{"compound": "UB2O6", "space_group": "C2/c", "method": "HSE", "calculated VBM–CBM gap [eV]": 4.77}